DFT results

| crystal | symmetry | system | method | result |
|---|---|---|---|---|
| nickel monoaluminide | Pm-3m | H_i-O_Ni defect pair (O off-center), CsCl prototype, 108-site supercell, pair distance 2.47 Å, 2 common host neighbours, H coordinated by 2 Ni and 2 Al, O by 4 Al and 1 Ni | DFT-r2SCAN | V_rel(pair) − ΣV_rel(isolated defects) 0.2 Å3; maximum host-atom displacement 0.29 Å; q_Bader(H) -0.65 e; closest H-Ni contact 1.59 Å; q_Bader(O) -1.70 e; closest O-Al contact 1.94 Å |
| elemental rhodium | Fm-3m | Mn_Rh + O_i defect complex, 3.18 Å pair in a 108-site cell, 2 host atoms common to both first shells, O–Rh coordination number 4 | DFT-r2SCAN | V_rel(pair) − ΣV_rel(isolated defects) 0.1 Å3; maximum host-atom displacement 0.27 Å; q_Bader(Mn) 0.88 e; closest Mn-Rh contact 2.67 Å; off-centre shift of manganese relative to its lattice site 0.02 Å; q_Bader(O) -0.85 e |